Calculated properties

formula	case	theory	remark	result
amorphous HfO2 with 6.7 OH per nm²	reaction [C4H10O3P]H* + Hf(MeCp)2Me(OMe) → [C4H10O3P]Hf(MeCp)2(OMe)* + CH4 (Hf(MeCp)2Me(OMe) = methoxo(methyl)bis(methylcyclopentadienyl)hafnium) at a full inhibitor layer of butylphosphonic acid (bound by BuPO3H2 + OH* → PC4H10O3* + H2O; 3.3 per nm²), 1.19 nm² cell	ωB97M-V//r2SCAN+rVV10	not checked against measurements; one patch of a glass that a learned potential made	transition-state energy (relative to the separated reactants) 0.01 eV; activation barrier (from the adsorbed state) 1.07 eV
OH-terminated amorphous SiO2 (4.1 OH nm⁻²)	reaction O-H* + MoCl5 → O-MoCl4* + HCl at a full inhibitor layer of butylphosphonic acid (bound by BuPO3H2 + OH* → PC4H10O3* + H2O; 3.4 per nm²), less one molecule per cell,, simulation cell cross-section 1.45 nm²	HSE06-D3(BJ)//r2SCAN+rVV10	not checked against measurements; from a constrained structure, not a true saddle; one patch of a glass that a learned potential made; the slab has a lower form	transition-state energy (relative to the separated reactants) 0.25 eV; activation barrier (from the adsorbed state) 2.08 eV; shift of the transition-state energy by the inhibitor (inhibited less uninhibited surface, each at its best site) 0.76 eV
clean W(110)	reaction [C3H7O]* + Hf(NMe2)4 → NMe2* + [C3H7O]Hf(NMe2)3 (Hf(NMe2)4 = tetrakis(dimethylamido)hafnium) at a full inhibitor layer of isopropanol (bound by iPrOH → C3H7O* + ½ H2; 4.0 per nm²), less one molecule per cell,, simulation cell cross-section 1.48 nm²	optB88-vdW//r2SCAN+rVV10	not checked against measurements; from a constrained structure, not a true saddle	transition-state energy (relative to the separated reactants) 0.60 eV; activation barrier (from the adsorbed state) 1.47 eV
pristine TiN(100)	reaction [C4H9S]* + Mo(C6H6)2 → [C4H9S]Mo(C6H6)* + C6H6 at a full inhibitor layer of butanethiol (bound by BuSH → C4H9S* + ½ H2; 5.6 per nm²), simulation cell cross-section 1.78 nm²	rev-vdW-DF2//r2SCAN+rVV10	not checked against measurements; a structure isn't fully relaxed; from a constrained structure, not a true saddle; its electronic state is in doubt; the reference layer relaxed to a lower form	transition-state energy (relative to the separated reactants) 5.70 eV
clean Ru(0001)	reaction [C2H5S]* + HfCp(NMe2)3 → NMe2* + [C2H5S]Hf(C5H5)(NMe2)2 (HfCp(NMe2)3 = (cyclopentadienyl)tris(dimethylamido)hafnium) at a full inhibitor layer of diethyl sulfide (bound by Et2S → C2H5S* + C2H5*; 2.5 per nm²), simulation cell cross-section 1.57 nm²	optB88-vdW//r2SCAN+rVV10	not checked against measurements	transition-state energy (relative to the separated reactants) 1.88 eV; activation barrier (from the adsorbed state) 2.98 eV; reaction energy (from the separated reactants to the adsorbed products) 0.75 eV; reaction energy (from the separated reactants to the separated products) 1.78 eV
a-Si3N4 with an areal density of 4.3 per nm² for NH2 and 4.3 per nm² for NH	reaction [C5H9O2]* + Ru(EtCp)2 → EtCp* + [C5H9O2]Ru(EtCp) (Ru(EtCp)2 = bis(ethylcyclopentadienyl)ruthenium) at a full inhibitor layer of pivalic acid (bound by tBuCOOH + NH2* → C5H9O2* + NH3; 3.4 per nm²), simulation cell cross-section 1.16 nm²	ωB97M-V//r2SCAN+rVV10	not checked against measurements; from a constrained structure, not a true saddle; its edge-sharing tetrahedra may be unusually reactive; one patch of a glass that a learned potential made; other bonds change too; the slab has a lower form	transition-state energy (relative to the separated reactants) 8.72 eV; activation barrier (from the adsorbed state) 9.46 eV
OH-terminated amorphous Al2O3 (7.2 OH nm⁻²)	reaction O-H* + GeCl4 → O-GeCl3* + HCl, simulation cell cross-section 1.11 nm²	optB88-vdW//r2SCAN+rVV10	r2SCAN+rVV10 missed its lab check on barriers; one patch of a glass that a learned potential made; the slab has a lower form	transition-state energy (relative to the separated reactants) -0.71 eV
B/P co-doped amorphous silica (3 B and 2 P per 14 Si, Si28B6P4O75 supercell)	reaction P-O + HF → P-F + H-O of one molecule with one P-O bond, one representative 1.56 Å P–O bond in a 151° P–O–Si linkage, with 4 O ligands on the attacked P and 1 P and 1 Si on the leaving O	r2SCAN on r2SCAN+rVV10 geometries	barely checked against measurements; the glass is a bond-switching model; other bonds change too; probably about 0.2 eV too low, to judge by coupled cluster on molecules; the highest of 3 saddles; the H passes by way of another atom; a higher saddle may lie on the way	transition-state energy (relative to the free gas and the empty glass) 0.99 eV; activation barrier (from the molecule's lowest state beside the bond) 1.42 eV
porous organosilicate glass (SiCOH) with two methyl groups to three Si (modelled as Si27C18O45H54)	reaction Si-O + H2O → Si-OH + H-O of one molecule with one Si-O bond, at one 1.63 Å bond picked as typical, with the attacked Si bonded to 3 O and 1 C, and the leaving O to 2 Si at an angle of 134° to the bond	r2SCAN on r2SCAN+rVV10 geometries	barely checked against measurements; the glass is a bond-switching model; probably about 0.2 eV too low, to judge by coupled cluster on molecules	transition-state energy (relative to the free gas and the empty glass) 1.44 eV; activation barrier (from the molecule's lowest state beside the bond) 1.73 eV
amorphous Ta2O5	reaction Ta-O + HF → Ta-F + H-O of one molecule with one Ta-O bond, at one 1.84 Å bond picked as typical, with the attacked Ta bonded to 6 O, and the leaving O to 2 Ta at an angle of 145° to the bond	PBE0-D3(BJ) on r2SCAN+rVV10 geometries	barely checked against measurements; a learned potential made the glass; other bonds change too; probably about 0.2 eV too low, to judge by coupled cluster on molecules; the search is unsure in glasses with a metal; the attacked bond doesn't fully break; a higher saddle may lie on the way	transition-state energy (relative to the free gas and the empty glass) 1.54 eV; activation barrier (from the molecule's lowest state beside the bond) 1.50 eV
Cu2O(100) slab with 5.6 bridge-bonded OH per nm² (native Cu oxide model)	reaction Mo(C6H6)2 → Mo(C6H6)* + C6H6, simulation cell cross-section 1.43 nm²	rev-vdW-DF2//r2SCAN+rVV10	r2SCAN+rVV10 missed its lab check on barriers; a higher saddle may lie on the way; a lower path may exist; a structure isn't fully relaxed; an unconfirmed saddle; its electronic state is in doubt	transition-state energy (relative to the separated reactants) 0.89 eV
clean Mo(110)	reaction Mo(PhEt)2 → Mo(PhEt)* + PhEt* (Mo(PhEt)2 = bis(ethylbenzene)molybdenum) at a full inhibitor layer of butanal (bound by butanal → C4H7O* + ½ H2; 5.9 per nm²), simulation cell cross-section 1.54 nm²	r2SCAN+rVV10	not checked against measurements; a surface atom is drawn up, over an unknown barrier; from a constrained structure, not a true saddle	transition-state energy (relative to the separated reactants) 7.97 eV; activation barrier (from the adsorbed state) 8.64 eV; shift of the transition-state energy by the inhibitor (inhibited less uninhibited surface, each at its best site) 11.23 eV
hydroxylated ZrO2(-111) in the monoclinic phase, with 4.5 bridging OH/nm²	reaction Zr(NMe2)4 → Zr(NMe2)3* + NMe2* (with further changes of bonds; Zr(NMe2)4 = tetrakis(dimethylamido)zirconium), simulation cell cross-section 1.33 nm²	ωB97M-V//r2SCAN+rVV10	r2SCAN+rVV10 missed its lab check on barriers; a lower path may exist	transition-state energy (relative to the separated reactants) -1.89 eV
clean Cu(111)	reaction C6H4N3* + H2 → benzotriazole + H* at a full inhibitor layer of benzotriazole (bound by benzotriazole → C6H4N3* + ½ H2; 4.7 per nm²), simulation cell cross-section 1.48 nm²	optB88-vdW//r2SCAN+rVV10	r2SCAN+rVV10 missed its lab check on layers' densities and losses	transition-state energy (relative to the separated reactants) 0.61 eV; largest barrier from a minimum on the path itself 0.37 eV; reaction energy (from the separated reactants to the adsorbed products) -0.32 eV
InGaZnO4 in the amorphous state	reaction In-O + H2O → In-OH + H-O of one molecule with one In-O bond, single representative site, r(In–O) = 2.19 Å, 6 O on the attacked In, 4 In on the leaving O, angles to the bond 108°/112°/139°	r2SCAN on r2SCAN+rVV10 geometries	barely checked against measurements; a learned potential made the glass; probably about 0.2 eV too low, to judge by coupled cluster on molecules; the search is unsure in glasses with a metal; the attacked bond doesn't fully break	transition-state energy (relative to the free gas and the empty glass) 1.38 eV
OH-terminated amorphous TiO2 (4.1 OH nm⁻²)	reaction O-H* + Hf(NMe2)4 → O-Hf(NMe2)3* + HNMe2 (Hf(NMe2)4 = tetrakis(dimethylamido)hafnium) at a full inhibitor layer of pyridine (bound by pyridine + H* → C5H6N*; 1.4 per nm²), less one molecule per cell,, simulation cell cross-section 1.46 nm²	HSE06-D3(BJ)//r2SCAN+rVV10	not checked against measurements; from a constrained structure, not a true saddle; one patch of a glass that a learned potential made	transition-state energy (relative to the separated reactants) -2.30 eV; activation barrier (from the adsorbed state) 0.08 eV; shift of the transition-state energy by the inhibitor (inhibited less uninhibited surface, each at its best site) 0.03 eV